Simulation summary

iron(II) molybdate [P2/c] | r2SCAN+U | net magnetic moment μ: 0.0 μB/atom
delta-YH2 [Fm-3m] | DFT (r2SCAN) | decomposition energy per H₂ released: 2.40 eV per molecule | first-step weight loss due to H₂ release: 2.22 %
Ti₂BS [P6₃/mmc] | DFT (PBEsol) | E_f: -1.2 eV/atom
HfTaN3 [Pnma] | DFT (r2SCAN) | net magnetic moment μ: 0.0 μB/atom
GaCo₃ [P4/mmm] | DFT (r2SCAN) | maximum local moment m_max: 2.19 μ_B | spontaneous magnetization: 1.30 T | magnitude of the spin polarization at the Fermi level: 58 % | energy advantage of parallel spin alignment over the best alternative arrangement: 27 meV per magnetic atom
Cu15O12(AsO4)2 [P1] | DFT (r2SCAN) | cell volume per atom: 11 Å^3/atom
Nb₃TiC₄ [Cmmm] | DFT (r2SCAN) | E_f: -0.7 eV/atom
CrHfO5 [P21212] | r2SCAN+rVV10 | net magnetic moment μ: 0.0 μB/atom
ZrGaSc₂ZnN₅ [P3m1] | DFT (r2SCAN) | mass density: 5.46 g/cm3 | cohesive energy: 5.65 eV/atom
BiCrO3 [Ima2] | r2SCAN+U | maximum altermagnetic splitting ΔE_max: 0.31 eV | average altermagnetic spin splitting: 0.056 eV | energy of the lowest non-altermagnetic order relative to the lowest altermagnetic order: 0.0 meV per magnetic atom
Cu2HgSn2O4 [P21/c] | r2SCAN+rVV10 | mass density: 8.82 g/cm3 | energy relative to the most stable decomposition products: 98 meV/atom | cohesive energy: 4.24 eV/atom | total DOS at the Fermi energy: 0.12 per eV per atom
Ba2CuN2 [I4/mmm] | DFT (r2SCAN) | cell volume per atom: 22 Å^3/atom
LaFeGeH [P4/nmm] | DFT (PBEsol) | net magnetic moment μ: 0.0 μB/atom
Ni₂CoGe₂ [P2₁/m] | DFT (r2SCAN) | mass density: 8.68 g/cm3 | energy relative to the most stable decomposition products: 47 meV/atom | cohesive energy: 4.52 eV/atom | total DOS at the Fermi energy: 0.43 per eV per atom
Y2ScH6 [Immm] | the RPA on formation and cohesion (on r2SCAN's orbitals) | ΔEf^RPA: -0.72 eV/atom | RPA cohesive energy: 3.66 eV/atom
Pt₈ReO₃₂PS₆ [P2] | DFT (r2SCAN) | bulk modulus: 33 GPa
RbTlS3 [P21] | r2SCAN+rVV10 | E_f: -0.6 eV/atom
V2Mn3Al [P-3m1] | DFT (LDA) (remark: the magnetic order is undecided) | maximum local moment m_max: 0.83 μ_B | spontaneous magnetization: 0.25 T | magnitude of the spin polarization at the Fermi level: 21 % | energy advantage of parallel spin alignment over the best alternative arrangement: 1 meV per magnetic atom
MoFe₂O₆ [P-42₁m] | r2SCAN+U | mass density: 5.11 g/cm3
(0001) B₆Se surface [R-3m] | DFT (r2SCAN) | surface formation energy: 1.7 J/m²
Cd₂SrTe₂O₇ [C2] | DFT (r2SCAN) | mass density: 6.03 g/cm3 | energy relative to the most stable decomposition products: 82 meV/atom | cohesive energy: 3.90 eV/atom
MnZrLuB₆ [Pbam] | DFT (r2SCAN) | cell volume per atom: 10 Å^3/atom
PtPdMg₂ [I4/mmm] | DFT (r2SCAN) | G: 49 GPa | tensile modulus: 130 GPa
Y₂BaTe₄ [Cm] | r2SCAN+rVV10 | bulk modulus: 32 GPa